First-principles data

CuAu-ordered GaAlN2 [P-4m2] | HSE06 | theoretical smallest valence-to-conduction band gap at the same k-point 4.174 eV